HSE run on Mo3NbSe6Te2 (space group P3m1, no. 156), P substituting for Te (site 1 of 2), 1 in 8 (remark: doubtful: it includes the strain energy of another functional's geometry) finished: substitution energy = 0.65 eV
SOGGA11 run on AlO6Sc3 (space group Cmc21, no. 36), N substituting for O (site 2 of 4), 1 in 24 (remark: doubtful: it includes the strain energy of another functional's geometry) finished: substitution energy = 5.12 eV